1. Mn3Ge2 (R-3m): r²SCAN Bader partial charge averaged over Mn sites 0.35 e, Bader partial charge averaged over Ge sites -0.52 e
2. YPd2Au3 (Imm2): r²SCAN Bader partial charge averaged over Y sites 1.90 e, Bader partial charge averaged over Pd sites -0.30 e, Bader partial charge averaged over Au sites -0.43 e
3. Ba2Ga2Sn3 (C2/m): r²SCAN Bader partial charge averaged over Ba sites 1.23 e, Bader partial charge averaged over Ga sites -0.35 e, Bader partial charge averaged over Sn sites -0.59 e
4. RbK2MnBr6 (P2_1/c): r²SCAN+U+rVV10 Bader partial charge averaged over Rb sites 0.84 e, Bader partial charge averaged over K sites 0.85 e, Bader partial charge averaged over Mn sites 1.46 e, Bader partial charge averaged over Br sites -0.67 e